{"formula": "bimolecular gas-phase abstraction step NH2 + Ga(CH3)3 → NH3 + Ga(CH2)(CH3)2", "xc": "ωB97X-D3(BJ)", "Hirshfeld charge of Ga in the first product [e]": 0.49, "N-H distance (new bond, second product) [Å]": 1.01, "MBO(N–H) for the new bond in the second product": 1.00, "charge on the nitrogen centre in the second product by Hirshfeld partitioning [e]": -0.33}